First-principles data

formula & symmetry & case & functional & result \\
\hline
Ca2Tl3InN & P3m1 & - & RPA on RPBE's orbitals, for r²SCAN+rVV10's lowest face & γ$_{RPA}$ 0.49 J/m^2 \\
Ac$_{3}$BaCu$_{2}$N$_{4}$ & Amm2 & compare: mixture & PBEsol against the same mixture relaxed again & ΔE vs. competing-phase mixture (PBEsol) -12 meV per atom \\
BeCN2 & Pmma & - & HSE06 & calculated band gap 3.16 eV \\
Hf$_{2}$O$_{2}$SSe & P2$_{1}$ & - & r2SCAN & crystallographic density D$_{x}$ 8.76 g/cm3; signed distance to the hull of all other phases (positive above) 37 meV per atom; cohesive energy E$_{c}$ 6.69 eV atom⁻¹ \\
Cd$_{15}$PdTe$_{15}$ & Pmn2$_{1}$ & - & r2SCAN & volume 34.4 Å³/atom \\
LiNiSn & P$\bar{6}$2m & - & r2SCAN & volume 15.6 Å³/atom \\
perovskite bismuth indate & Pna2$_{1}$ & - & HSE06 & calculated E$_{g}$^dir 4.31 eV; calculated fundamental gap including spin–orbit effects 3.75 eV \\
As$_{2}$Sr$_{4}$Te & I$\bar{4}$2d & - & r²SCAN+rVV10 & calculated E$_{g}$^dir 1.93 eV \\
Bi$_{3}$K$_{4}$O$_{12}$Sb & R$\bar{3}$ & - & r2SCAN & crystallographic density D$_{x}$ 5.46 g/cm3; signed distance to the hull of all other phases (positive above) 2 meV per atom; cohesive energy E$_{c}$ 3.76 eV atom⁻¹ \\
CrLaSrO$_{4}$ & I4mm, no. 107 & - & r²SCAN+U & calculated E$_{g}$^dir 2.69 eV; calculated fundamental gap including spin–orbit effects 2.48 eV \\
As$_{3}$Ga$_{3}$Ge$_{2}$TeZn & P$\bar{3}$m1 & - & r2SCAN & E$_{form}$ -0.29 eV atom⁻¹ \\
Ba$_{24}$CCo$_{7}$O$_{40}$ & P$\bar{4}$m2 & - & r²SCAN+U & maximum on-site magnetic moment 2.95 μB; μ$_{0M}$ 0.05 T; energy gain of the FM state over the most stable alternative spin configuration -1 meV per magnetic atom \\
Si$_{2}$C$_{2}$H & P3m1 & - & r²SCAN+rVV10 & calculated band gap 2.06 eV \\
BeLu$_{2}$S$_{4}$ & Pnma & - & r2SCAN & crystallographic density D$_{x}$ 5.39 g/cm3; signed distance to the hull of all other phases (positive above) 25 meV per atom; cohesive energy E$_{c}$ 5.45 eV atom⁻¹ \\
Ba$_{4}$Mo$_{3}$Se$_{7}$ & Fm$\bar{3}$m & neutral selenium-site vacancy & r2SCAN & change in total supercell magnetisation on introducing a vacancy 0.00 μB \\
CdSnTe$_{2}$ & R$\bar{3}$m & - & r2SCAN & E$_{form}$ -0.33 eV atom⁻¹ \\
Ti2Nb11B11O48 & C2 & - & r²SCANh & E$_{form}$ -2.81 eV atom⁻¹ \\
AgHf$_{6}$Hg & Pm$\bar{3}$ & (111) facet & r²SCAN+rVV10 & work function φ 3.65 eV \\
Ir$_{2}$O$_{6}$Si & Cmmm & - & HSE06 & E$_{form}$ -1.31 eV atom⁻¹ \\
BeCuO$_{2}$ & P4$_{2}$/mmc & (102) facet & r²SCAN+U & surface formation energy 1.40 J/m^2 \\
LuV$_{31}$C$_{31}$H & C2/m & - & r2SCAN & calculated band gap 0.00 eV \\
Rb$_{2}$Se$_{3}$V & C2/m & gap: HSE06, wavelength: 589, thickness: 500 & an independent-particle absorption spectrum (r²SCAN+rVV10, shifted to HSE06's gap) & calculated absorption onset offset E$_{onset}$ − E$_{g}$ 0.16 eV; optical constant n at 589 nm 2.29; Δn(589 nm) 0.392 \\
ordered Ga$_{0.5}$Al$_{1.5}$O$_{3}$ & R$\bar{3}$ & - & r2SCAN & elastic shear modulus 145 GPa; Young's modulus 366 GPa \\
Ca2FeGaO5 & Pnma & - & HSE06 & magnetic moment per atom 0.00 Bohr magnetons per atom \\
S$_{2}$Sc$_{2}$Se & Immm & phosphorus substitutional on sulfur & the study of a defect (r²SCAN, against HSE06's band edges) & defect formation energy (DFE) with E$_{F}$ at the center of the band gap, under defect-favoring growth conditions 1.26 eV \\
B$_{2}$MgRu & Pnma & - & r2SCAN & crystallographic density D$_{x}$ 5.61 g/cm3; signed distance to the hull of all other phases (positive above) 69 meV per atom; cohesive energy E$_{c}$ 5.33 eV atom⁻¹; D(E$_{F}$) 0.23 per eV per atom \\
iridium(IV) selenide & P$\bar{3}$m1 & - & r2SCAN & magnetic moment per atom 0.00 Bohr magnetons per atom \\
B2 CoGa & - & (110) facet, slab: large & BEEF-vdW, on RPBE's structures & energy of adsorption E$_{ad}$ of hydrogen at the BEEF-vdW level -0.22 eV; energy of adsorption E$_{ad}$ of sulfur at the BEEF-vdW level -1.48 eV; BEEF-vdW adsorption energy of H relative to that of S 1.26 eV \\
IrNi$_{2}$Re$_{3}$ & Pmma & (102) facet, spin-paired calculation & r2SCAN & surface formation energy 3.11 J/m^2 \\
AlIr$_{2}$O$_{6}$ & Pbcn & - & r2SCAN & E$_{form}$ -1.46 eV atom⁻¹ \\
V4Se3S & P-6m2 & - & HSE06 & calculated band gap 2.44 eV \\
B$_{2}$GaMo$_{2}$ & I$\bar{4}$m2 & - & r2SCAN & magnetic moment per atom 0.00 Bohr magnetons per atom \\